Within r2SCAN, PdRh3Te6 (space group R3) is found to have a ratio of absorption cross-section to particle volume for a small sphere suspended in water at wavelengths of 400 to 700 nm of 13 μm²/μm³ and a ratio of absorption cross-section to particle volume for a small sphere suspended in water at wavelengths of 700 to 1350 nm of 5.8 μm²/μm³. Within r2SCAN, Ba2ZnSn3 (space group Pmm2) is found to have a ratio of absorption cross-section to particle volume for a small sphere suspended in water at wavelengths of 400 to 700 nm of 14 μm²/μm³ and a ratio of absorption cross-section to particle volume for a small sphere suspended in water at wavelengths of 700 to 1350 nm of 7.7 μm²/μm³. Within r2SCAN, YCuSi2 (space group P21/m) is found to have a ratio of absorption cross-section to particle volume for a small sphere suspended in water at wavelengths of 400 to 700 nm of 13 μm²/μm³ and a ratio of absorption cross-section to particle volume for a small sphere suspended in water at wavelengths of 700 to 1350 nm of 4.3 μm²/μm³. Within r2SCAN, BaCaPd2In2 (space group P-3m1) is found to have a ratio of absorption cross-section to particle volume for a small sphere suspended in water at wavelengths of 400 to 700 nm of 32 μm²/μm³ and a ratio of absorption cross-section to particle volume for a small sphere suspended in water at wavelengths of 700 to 1350 nm of 5.4 μm²/μm³. La2Zn (space group Pnma) was studied in r2SCAN, where its ratio of absorption cross-section to particle volume for a small sphere suspended in water at wavelengths of 400 to 700 nm equals 16 μm²/μm³ and its ratio of absorption cross-section to particle volume for a small sphere suspended in water at wavelengths of 700 to 1350 nm equals 3.7 μm²/μm³. Within r2SCAN, YMg7 (space group I4/mmm) is found to have a ratio of absorption cross-section to particle volume for a small sphere suspended in water at wavelengths of 400 to 700 nm of 12 μm²/μm³ and a ratio of absorption cross-section to particle volume for a small sphere suspended in water at wavelengths of 700 to 1350 nm of 3.3 μm²/μm³. ThSc4Mg3 (space group P4/mmm) was studied in r2SCAN, where its ratio of absorption cross-section to particle volume for a small sphere suspended in water at wavelengths of 400 to 700 nm equals 18 μm²/μm³ and its ratio of absorption cross-section to particle volume for a small sphere suspended in water at wavelengths of 700 to 1350 nm equals 5.6 μm²/μm³. LaMg4Zn2 (space group Cmmm) was studied in r2SCAN, where its ratio of absorption cross-section to particle volume for a small sphere suspended in water at wavelengths of 400 to 700 nm equals 16 μm²/μm³ and its ratio of absorption cross-section to particle volume for a small sphere suspended in water at wavelengths of 700 to 1350 nm equals 4.5 μm²/μm³. ZrFe4Pt (space group F-43m) was studied in r2SCAN, where its ratio of absorption cross-section to particle volume for a small sphere suspended in water at wavelengths of 400 to 700 nm equals 14 μm²/μm³ and its ratio of absorption cross-section to particle volume for a small sphere suspended in water at wavelengths of 700 to 1350 nm equals 3.4 μm²/μm³. CePt5 (space group P6/mmm) was studied in r2SCAN, where its ratio of absorption cross-section to particle volume for a small sphere suspended in water at wavelengths of 400 to 700 nm equals 13 μm²/μm³ and its ratio of absorption cross-section to particle volume for a small sphere suspended in water at wavelengths of 700 to 1350 nm equals 3.6 μm²/μm³. VCo8 (space group I4/mmm) was studied in r2SCAN, where its ratio of absorption cross-section to particle volume for a small sphere suspended in water at wavelengths of 400 to 700 nm equals 11 μm²/μm³ and its ratio of absorption cross-section to particle volume for a small sphere suspended in water at wavelengths of 700 to 1350 nm equals 3.4 μm²/μm³. MoPd (space group Pmma) was studied in r2SCAN, where its ratio of absorption cross-section to particle volume for a small sphere suspended in water at wavelengths of 400 to 700 nm equals 8.9 μm²/μm³ and its ratio of absorption cross-section to particle volume for a small sphere suspended in water at wavelengths of 700 to 1350 nm equals 3.1 μm²/μm³. Within r2SCAN, Zr6NiP2 (space group P-62m) is found to have a ratio of absorption cross-section to particle volume for a small sphere suspended in water at wavelengths of 400 to 700 nm of 15 μm²/μm³ and a ratio of absorption cross-section to particle volume for a small sphere suspended in water at wavelengths of 700 to 1350 nm of 4.3 μm²/μm³. BaIrSn (space group P21/c) was studied in r2SCAN, where its ratio of absorption cross-section to particle volume for a small sphere suspended in water at wavelengths of 400 to 700 nm equals 19 μm²/μm³ and its ratio of absorption cross-section to particle volume for a small sphere suspended in water at wavelengths of 700 to 1350 nm equals 7.0 μm²/μm³. CaBi2Cu2O4Te2 (space group I4/mmm) was studied in r2SCAN+rVV10, where its ratio of absorption cross-section to particle volume for a small sphere suspended in water at wavelengths of 400 to 700 nm equals 5.0 μm²/μm³ and its ratio of absorption cross-section to particle volume for a small sphere suspended in water at wavelengths of 700 to 1350 nm equals 22 μm²/μm³. Within r2SCAN, ordered Hf0.125Zr0.875 (space group Immm) is found to have a ratio of absorption cross-section to particle volume for a small sphere suspended in water at wavelengths of 400 to 700 nm of 13 μm²/μm³ and a ratio of absorption cross-section to particle volume for a small sphere suspended in water at wavelengths of 700 to 1350 nm of 4.2 μm²/μm³. Within r2SCAN, YPt6B2 (space group P6/mmm) is found to have a ratio of absorption cross-section to particle volume for a small sphere suspended in water at wavelengths of 400 to 700 nm of 17 μm²/μm³ and a ratio of absorption cross-section to particle volume for a small sphere suspended in water at wavelengths of 700 to 1350 nm of 6.4 μm²/μm³. Within r2SCAN, Ba2Pt2Zn (space group Immm) is found to have a ratio of absorption cross-section to particle volume for a small sphere suspended in water at wavelengths of 400 to 700 nm of 19 μm²/μm³ and a ratio of absorption cross-section to particle volume for a small sphere suspended in water at wavelengths of 700 to 1350 nm of 9.0 μm²/μm³. Within r2SCAN, ordered YGe0.5Si0.5 (space group Amm2) is found to have a ratio of absorption cross-section to particle volume for a small sphere suspended in water at wavelengths of 400 to 700 nm of 12 μm²/μm³ and a ratio of absorption cross-section to particle volume for a small sphere suspended in water at wavelengths of 700 to 1350 nm of 7.5 μm²/μm³. Within r2SCAN, Sr2PdCuAs4 (space group Amm2) is found to have a ratio of absorption cross-section to particle volume for a small sphere suspended in water at wavelengths of 400 to 700 nm of 24 μm²/μm³ and a ratio of absorption cross-section to particle volume for a small sphere suspended in water at wavelengths of 700 to 1350 nm of 6.9 μm²/μm³. Within r2SCAN, SrLaZn10 (space group Pmmm) is found to have a ratio of absorption cross-section to particle volume for a small sphere suspended in water at wavelengths of 400 to 700 nm of 13 μm²/μm³ and a ratio of absorption cross-section to particle volume for a small sphere suspended in water at wavelengths of 700 to 1350 nm of 4.9 μm²/μm³. SrRhAl4 (space group Pmma) was studied in r2SCAN, where its ratio of absorption cross-section to particle volume for a small sphere suspended in water at wavelengths of 400 to 700 nm equals 12 μm²/μm³ and its ratio of absorption cross-section to particle volume for a small sphere suspended in water at wavelengths of 700 to 1350 nm equals 5.3 μm²/μm³. MgFeCoP2 (space group I-4m2) was studied in r2SCAN, where its ratio of absorption cross-section to particle volume for a small sphere suspended in water at wavelengths of 400 to 700 nm equals 17 μm²/μm³ and its ratio of absorption cross-section to particle volume for a small sphere suspended in water at wavelengths of 700 to 1350 nm equals 5.2 μm²/μm³. ScZrFe2 (space group P4/mmm) was studied in r2SCAN, where its ratio of absorption cross-section to particle volume for a small sphere suspended in water at wavelengths of 400 to 700 nm equals 15 μm²/μm³ and its ratio of absorption cross-section to particle volume for a small sphere suspended in water at wavelengths of 700 to 1350 nm equals 7.9 μm²/μm³.